* amorphous-phase InGaZnO$_4$, O atom (bonded to 1 In and 2 Ga; 3.78 Å from the defect) at interstitial H (charge -1; as H on metal; nearest metals Zn at 1.7 Å, In at 1.8 Å, Zn at 2.8 Å, In at 2.8 Å and Ga at 2.9 Å): LAK on r2SCAN geometries (remark: such values missed their lab check; a learned potential made the glass; usually not the lowest form at this charge) ¹⁷O QCC (C_Q) 4.17 MHz